When the reaction Ru(CH2CHCH2)2(cod)* → Ru(CH2CHCH2)(CH2CCH2)(cod)* + H* on Ru(0001) precovered with 7.5 O per nm² (1.59 nm² cell, cod: 1,5-cyclooctadiene) is calculated with harmonic transition-state theory on r2SCAN+rVV10//rev-vdW-DF2 (remark: the same calculation in rev-vdW-DF2 missed its lab check on clean surfaces' barriers; any barrier to entering the layer is left out; may be too fast, as any rise to the separated fragments isn't counted), the log10 of the reaction probability per collision from the gas (300 °C, if the layer doesn't block it) is 0.0.